| Compound | Symmetry | Case | Functional | Result |
|---|---|---|---|---|
| Al3 In1 Zr12 | P4/mmm | neutral zirconium vacancy defect (Vac_Zr) (site 3 of 5), 32-site supercell | SOGGA | N(E) within ~0.4 eV of EF 0.937 states/eV per atom |
| Ga1 P1 Sb1 Sr2 | P21/m | (010) facet, d_slab = 4.4 Å | r2SCAN | surface energy 0.66 J m⁻² |